Computed values

Calculations on a (010) film of La3Bi7 (about 13 Å thick, with Sn for the outermost Bi) with rev-vdW-DF2 yield a work function φ of 3.45 eV.
Calculations on Al8PAs3Sb4 [Pm] with r2SCAN meta-GGA yield a unit-cell parameter a of 7.218 Å, a lattice parameter b of 4.160 Å and a lattice parameter c of 13.68 Å.
With r2SCAN meta-GGA, we obtain for a (100)-oriented CaLa5Au6 surface [Immm] (7.9 Å thick) a ⟨dNN⟩ of 3.121 Å, a z_max − z_min of the slab's atomic positions of 5.464 Å and a closest atom–atom distance of 3.064 Å.
Calculations on neutral V(Ni) (next to 8 Ni and 4 Pd) in WPdNi6 [P4/mmm] (cell size N_atoms = 32) with r2SCAN meta-GGA yield a mean outward NN displacement Δr around the defect of -0.011 Å and a displacement d_max of the most displaced host atom of 0.087 Å.
With TM, we obtain for LaFeAl4 [Pmma] a calculated E_gap of 0.00 eV.
With DFT (PBEsol), we obtain for Cs2KMoBr4Cl2 [I4/mmm] a magnetization M of 0.30 μB per atom.
Calculations on a (001)-oriented PbAl2TiO6 surface [C2/c] (8.3 Å thick) with HSE06 hybrid DFT yield a calculated Eg^dir of 3.596 eV.
Calculations on neutral V(Fr) in Fr2AsCl5 [I4mm] (cell size N_atoms = 32) with HISS yield a calculated max. energy gap near EF of 4.005 eV, a calculated HOMO-LUMO gap of 0.000 eV, a M_tot per cell of 1 μB and a largest atomic spin magnetic moment of 0.102 μB.
With rVV10, we obtain for a freestanding sheet of PVS4 [C2/m] (layer count 1) an energy of cleavage of 0.36 J/m^2.
With GW (G₀W₀@r2SCAN), we obtain for a neutral Se vacancy (site 1 of 5) in Sc2Ge2Se5 [Cm] (36-atom cell) (remark: doubtful) a calculated max. energy gap near EF of 0.724 eV and a calculated HOMO-LUMO gap of 0.724 eV.
Calculations on Ag(Al) in tetragonal Pt3Al [P4/mbm] (substituted fraction x = 1/8) with DFT (PBEsol) (remark: doubtful) yield a substitution energy E_sub of 3.44 eV.
Calculations on a (110)-oriented Ti2Mo2Rh surface [I4/mmm] (8.8 Å thick) with BEEF-vdW (remark: doubtful: it includes the strain energy of another functional's geometry) yield a surface energy σ of 2.43 J/m^2.
With DFT (PBEsol), we obtain for BaSb2AlGaO7 [R3] a cell volume per atom of 17.5 Å³/atom.
With r2SCAN meta-GGA, we obtain for InB4Sb5 [Cm] a unit-cell parameter a of 6.726 Å, a lattice parameter b of 19.63 Å and a lattice parameter c of 3.840 Å.
With DFT (PBEsol), we obtain for ordered Zr0.2Ti0.8N [I4/m] a unit-cell parameter a of 6.778 Å and a lattice parameter c of 4.297 Å.
With HISS, we obtain for a (001)-oriented OsGa2 surface [Fddd] (4.3 Å thick) (remark: doubtful: the k-mesh, or the interpolation on it, may be too coarse) a work function φ of 4.85 eV.